* gaseous Mn(OH), name: hydroxomanganese: ωB97M-V//ωB97X-D3(BJ) (remark: the quintet is spin-contaminated, so the true gap may differ much) Eel(quintet) − Eel(septet) 0.16 eV
* gaseous MnH, name: manganese monohydride: ωB97M-V//ωB97X-D3(BJ) (remark: the quintet is spin-contaminated, so the true gap may differ much; a ground state's spin is unsure) Eel(quintet) − Eel(septet) -0.09 eV
* gaseous Mn(OAc)2⁻, septet, anion of: bis(acetato)manganese: PBE0-D3(BJ)//ωB97X-D3(BJ) (remark: a ground state's spin is unsure) Eel(quintet) − Eel(septet) 0.20 eV
* gaseous Mn(iPr-amd), name: (N,N'-diisopropylacetamidinato)manganese: ωB97M-V//ωB97X-D3(BJ) (remark: the quintet is spin-contaminated, so the true gap may differ much) Eel(quintet) − Eel(septet) 0.29 eV
* gaseous Mn(O2CH), name: (formato)manganese: r²SCAN-D4//ωB97X-D3(BJ) (remark: the quintet is spin-contaminated, so the true gap may differ much) Eel(quintet) − Eel(septet) 0.85 eV
* gaseous CrI⁻, septet, anion of: chromium monoiodide: PBE0-D3(BJ)//ωB97X-D3(BJ) (remark: the quintet is spin-contaminated, so the true gap may differ much; a ground state's spin is unsure) Eel(quintet) − Eel(septet) 0.44 eV